Computed values

When AgBi$_{2}$F$_{8}$ [C2/m] is calculated with SevenNet-0 (machine-learned potential), the bulk modulus K is 34 GPa.

We ran DFT (r2SCAN) on FeRhNi$_{2}$ [I4/mmm] and found that its bulk modulus K is 219 GPa.

When Co$_{2}$AsTe$_{2}$ [P6$_{3}$/mmc] is calculated with rVV10, the bulk modulus K is 61 GPa.

When Ta4Mo [R-3m] is calculated with PET-MAD-S 1.6 (machine-learned potential), the bulk modulus K is 153 GPa.

When Ca$_{2}$Pd$_{3}$Sb$_{2}$ [C2/m] is calculated with DFT (PBEsol), the bulk modulus K is 82 GPa.

When Ba$_{8}$Pt$_{3}$S [R$\bar{3}$m] is calculated with hybrid DFT (HSE06), the bulk modulus K is 15 GPa.

When Ca2Ag [Pnma] is calculated with PET-OMAD-S (machine-learned potential), the bulk modulus K is 25 GPa.

When MgHfSb [Fmmm] is calculated with DFT (PBEsol), the bulk modulus K is 76 GPa.

We ran PET-OMAD-S (machine-learned potential) on Au$_{2}$Pd$_{3}$Sn$_{2}$ [C2/m] and found that its bulk modulus K is 130 GPa.

We ran PET-OMat-S (machine-learned potential) on RhAg$_{5}$Au$_{3}$ [Imm2] and found that its bulk modulus K is 113 GPa.

We ran DFT (PBEsol) on Ca$_{2}$Sc$_{3}$Se$_{6}$ [C2/m] and found that its bulk modulus K is 56 GPa.

When Ru$_{7}$Ir$_{5}$ [P3m1] is calculated with PET-MAD-S 1.6 (machine-learned potential), the bulk modulus K is 265 GPa.

We ran DFT (PBEsol) on CaRuCuSi2 [I-4m2] and found that its bulk modulus K is 119 GPa.

We ran MACE-MPA-0 (machine-learned potential) on HfAg$_{7}$Au [Imm2] and found that its bulk modulus K is 91 GPa.

When MnFe4Co6Ge [Imm2] is calculated with PET-OMat-S (machine-learned potential), the bulk modulus K is 174 GPa.

When Ge$_{3}$AsP$_{2}$ [C2/m] is calculated with MACE-MPA-0+D3(BJ) (machine-learned potential), the bulk modulus K is 47 GPa.

We ran SevenNet-l3i5 (machine-learned potential) on Pd$_{2}$AuAgSn$_{4}$ [P$\bar{3}$m1] and found that its bulk modulus K is 75 GPa.

We ran DFT (r2SCAN) on AgAlSeS [I2$_{1}$2$_{1}$2$_{1}$] (remark: doubtful: the cell is unstable against strain in DFT) and found that its bulk modulus K is 64 GPa.

When MgCu$_{2}$GeTe$_{4}$ [I$\bar{4}$2m] is calculated with DFT (PBEsol), the bulk modulus K is 52 GPa.

When CdSiP2 [I-42d] is calculated with DFT (r2SCAN), the bulk modulus K is 83 GPa. Experiment gives it a bulk modulus of 97 GPa (chalcopyrite).

When Sr$_{3}$CaPt$_{2}$Pd [R3m] is calculated with PET-OMat-S (machine-learned potential), the bulk modulus K is 42 GPa.

When Ti3Mn4Cr [Im-3m] is calculated with MACE-MPA-0 (machine-learned potential), the bulk modulus K is 189 GPa.

When CoPtIr$_{2}$Ge$_{2}$Si$_{6}$ [Pm] is calculated with PET-OMat-S (machine-learned potential), the bulk modulus K is 150 GPa.

When SrIrCuZn [R3m] is calculated with PET-MAD-S 1.6 (machine-learned potential), the bulk modulus K is 71 GPa.

We ran EAM (force field) on Fe$_{6}$Co$_{2}$Pd$_{3}$Ni [P4mm] (remark: doubtful: it relaxed to a cell whose proportions differ from the given one's by over 8%) and found that its bulk modulus K is 142 GPa.

We ran DFT (PBEsol) on HgSbAs [P3m1] and found that its bulk modulus K is 43 GPa.

We ran DFT (r2SCAN) on PdInPb [Ima2] and found that its bulk modulus K is 80 GPa.

When Sc$_{6}$AlGaO [F$\bar{4}$3m] is calculated with DFT (r2SCAN), the bulk modulus K is 85 GPa.

We ran MACE-MPA-0 (machine-learned potential) on Sc6HfZr [Pmm2] and found that its bulk modulus K is 56 GPa.

We ran PET-OMat-S (machine-learned potential) on CaMnF$_{6}$ [C2/m] and found that its bulk modulus K is 21 GPa.

When Ca$_{2}$BiSbO$_{7}$ [Imma] is calculated with SevenNet-0 (machine-learned potential), the bulk modulus K is 117 GPa.

When Y$_{4}$Au$_{4}$Si$_{3}$Ge [Cm] is calculated with DFT (PBEsol), the bulk modulus K is 102 GPa.